Computed values

formula; space group; functional; result
C13H9N7O8S2Zn; C2/c; r2SCAN+rVV10; "avg. Bader vol. (Zn) 9.4 Å³; avg. Bader vol. (C) 9.0 Å³; avg. Bader vol. (O) 16.0 Å³; avg. Bader vol. (N) 11.2 Å³; avg. Bader vol. (H) 5.2 Å³; avg. Bader vol. (S) 24.9 Å³"
CuTl2CsBr5; I422; r2SCAN+U+rVV10; "avg. Bader vol. (Cs) 36.5 Å³; avg. Bader vol. (Tl) 29.5 Å³; avg. Bader vol. (Cu) 14.4 Å³; avg. Bader vol. (Br) 35.7 Å³"
BaSe2; C2/m; r2SCAN+rVV10; "avg. Bader vol. (Ba) 27.6 Å³; avg. Bader vol. (Se) 33.8 Å³"
Ga4Ag6Mg; P-6m2; r²SCAN; "avg. Bader vol. (Mg) 6.6 Å³; avg. Bader vol. (Ag) 19.5 Å³; avg. Bader vol. (Ga) 17.5 Å³"
SbTe3O8; Ia-3; r²SCAN; "avg. Bader vol. (Sb) 11.3 Å³; avg. Bader vol. (Te) 18.5 Å³; avg. Bader vol. (O) 14.8 Å³"
Zn6Rh5Mn; Immm; r²SCAN; "avg. Bader vol. (Mn) 11.7 Å³; avg. Bader vol. (Rh) 16.7 Å³; avg. Bader vol. (Zn) 11.0 Å³"
Zn2SnSb3; Cc; r2SCAN+rVV10; "avg. Bader vol. (Zn) 19.0 Å³; avg. Bader vol. (Sn) 29.9 Å³; avg. Bader vol. (Sb) 36.5 Å³"
BeHfB; P-6m2; r²SCAN; "avg. Bader vol. (Hf) 12.8 Å³; avg. Bader vol. (Be) 3.2 Å³; avg. Bader vol. (B) 17.7 Å³"
A-site-ordered spinel Cr4FeLiO8; -; r2SCAN+U; "avg. Bader vol. (Li) 3.1 Å³; avg. Bader vol. (Fe) 9.8 Å³; avg. Bader vol. (Cr) 7.6 Å³; avg. Bader vol. (O) 12.4 Å³"
Zn3IrBa; Pm-3m; r²SCAN; "avg. Bader vol. (Ba) 27.8 Å³; avg. Bader vol. (Ir) 26.7 Å³; avg. Bader vol. (Zn) 20.3 Å³"
Ni8Si2As; Immm; r²SCAN; "avg. Bader vol. (Ni) 10.9 Å³; avg. Bader vol. (Si) 10.5 Å³; avg. Bader vol. (As) 13.9 Å³"
KCeSiS4; P21; r2SCAN+rVV10; "avg. Bader vol. (K) 21.5 Å³; avg. Bader vol. (Ce) 20.1 Å³; avg. Bader vol. (Si) 5.4 Å³; avg. Bader vol. (S) 32.3 Å³"
SnZr2Mg; I4/mmm; r²SCAN; "avg. Bader vol. (Mg) 6.5 Å³; avg. Bader vol. (Zr) 22.1 Å³; avg. Bader vol. (Sn) 34.6 Å³"
Ni2Pt3; R-3m; r²SCAN; "avg. Bader vol. (Ni) 10.5 Å³; avg. Bader vol. (Pt) 16.1 Å³"
Rb2PaSnTe4; P2/m; r2SCAN+rVV10; "avg. Bader vol. (Rb) 30.2 Å³; avg. Bader vol. (Pa) 23.9 Å³; avg. Bader vol. (Sn) 26.1 Å³; avg. Bader vol. (Te) 48.9 Å³"
IrY6Te5; C2/m; r2SCAN+rVV10; "avg. Bader vol. (Y) 16.9 Å³; avg. Bader vol. (Ir) 39.4 Å³; avg. Bader vol. (Te) 41.8 Å³"
α-potassium carbonate; -; r²SCAN; "avg. Bader vol. (K) 20.0 Å³; avg. Bader vol. (C) 3.5 Å³; avg. Bader vol. (O) 18.0 Å³"
AuLaO2; P63/mmc; r²SCAN; "avg. Bader vol. (La) 19.4 Å³; avg. Bader vol. (Au) 30.1 Å³; avg. Bader vol. (O) 14.0 Å³"
InPtSr2; Amm2; r²SCAN; "avg. Bader vol. (Sr) 22.5 Å³; avg. Bader vol. (Pt) 41.6 Å³; avg. Bader vol. (In) 38.6 Å³"
In2MnTi6; P-62m; r²SCAN; "avg. Bader vol. (Ti) 13.8 Å³; avg. Bader vol. (Mn) 22.0 Å³; avg. Bader vol. (In) 28.4 Å³"
Al3AgSc4; I4/mmm; r²SCAN; "avg. Bader vol. (Sc) 12.5 Å³; avg. Bader vol. (Ag) 26.3 Å³; avg. Bader vol. (Al) 26.8 Å³"
NH4LiPO3F; P21/c; r2SCAN+rVV10; "avg. Bader vol. (Li) 3.0 Å³; avg. Bader vol. (P) 2.9 Å³; avg. Bader vol. (O) 16.7 Å³; avg. Bader vol. (N) 14.8 Å³; avg. Bader vol. (H) 2.3 Å³; avg. Bader vol. (F) 15.0 Å³"
PuY3K4Se8; R-3m; r2SCAN+rVV10; "avg. Bader vol. (K) 21.2 Å³; avg. Bader vol. (Y) 15.4 Å³; avg. Bader vol. (Pu) 21.5 Å³; avg. Bader vol. (Se) 38.8 Å³"
thorium oxysulfide; P4/nmm; r²SCAN; "avg. Bader vol. (Th) 17.9 Å³; avg. Bader vol. (O) 11.4 Å³; avg. Bader vol. (S) 24.2 Å³"
TaBaSe3; P63/mmc; r2SCAN+rVV10; "avg. Bader vol. (Ba) 27.4 Å³; avg. Bader vol. (Ta) 13.3 Å³; avg. Bader vol. (Se) 29.9 Å³"
InCu2Pd9; P4/mmm; r²SCAN; "avg. Bader vol. (Pd) 15.6 Å³; avg. Bader vol. (Cu) 11.3 Å³; avg. Bader vol. (In) 14.2 Å³"
C6H16Cl2N2O3; P21; r2SCAN+rVV10; "avg. Bader vol. (C) 7.1 Å³; avg. Bader vol. (H) 4.6 Å³; avg. Bader vol. (O) 18.2 Å³; avg. Bader vol. (N) 12.9 Å³; avg. Bader vol. (Cl) 35.4 Å³"
GaCu3Ca2; P63/mmc; r²SCAN; "avg. Bader vol. (Ca) 13.7 Å³; avg. Bader vol. (Cu) 19.1 Å³; avg. Bader vol. (Ga) 21.5 Å³"
CoVZr; Imma; r²SCAN; "avg. Bader vol. (Zr) 14.5 Å³; avg. Bader vol. (V) 13.3 Å³; avg. Bader vol. (Co) 17.0 Å³"
AlFeCoSe4; P4122; r²SCAN; "avg. Bader vol. (Co) 10.5 Å³; avg. Bader vol. (Fe) 14.6 Å³; avg. Bader vol. (Al) 5.5 Å³; avg. Bader vol. (Se) 26.7 Å³"
PdRuCaSi2; I-4m2; r²SCAN; "avg. Bader vol. (Ca) 12.9 Å³; avg. Bader vol. (Ru) 20.2 Å³; avg. Bader vol. (Pd) 19.5 Å³; avg. Bader vol. (Si) 15.9 Å³"
InMgYLa; F-43m; r²SCAN; "avg. Bader vol. (La) 27.9 Å³; avg. Bader vol. (Y) 21.2 Å³; avg. Bader vol. (Mg) 24.0 Å³; avg. Bader vol. (In) 42.2 Å³"